Simulation summary

Cs₂KNpF₆ in R3̄m / r²SCAN+U / magnetic polarization J: 0.20 T
Ba₇Ag₄Au in Cm / r²SCAN / Bader volume averaged over Ba sites: 37.6 Å³ / Bader volume averaged over Ag sites: 51.6 Å³ / Bader volume averaged over Au sites: 48.7 Å³
BaY2PdSe4 in Cmcm / HSE / calculated direct gap E_g^dir: 1.25 eV / calculated SOC-corrected band gap: 1.10 eV
Ba₃Sr₃As₄P₂ in P6̄2m / r²SCAN+rVV10 / Ba-site V_zz: -3.44 ×10²¹ V/m² / EFG asymmetry (Ba): 0.62 / modulus of the barium nuclear quadrupole coupling e²Qq/h: 19.7 MHz / highest ν_NQR(Ba): 10.4 MHz / Sr-site V_zz: -2.02 ×10²¹ V/m² / EFG asymmetry (Sr): 0.42
AgBiMgTe3 in P21/m / r²SCAN+rVV10 / Bader volume averaged over Ag sites: 20.5 Å³ / Bader volume averaged over Bi sites: 27.6 Å³ / Bader volume averaged over Mg sites: 7.2 Å³ / Bader volume averaged over Te sites: 40.3 Å³
Zr₂FeCo in P4/mmm / r²SCAN / optical dielectric constant (real part, 633 nm): 7.0 / imaginary permittivity ε″ at 633 nm: 22
body-centered cubic Nb / r²SCAN / bulk modulus B: 176 GPa; vs measured: bulk modulus = 170.3 GPa (bcc, polycrystal, 298 K)
MnZr₄S₈ in R3̄m / r²SCAN / calculated E_gap: 0.00 eV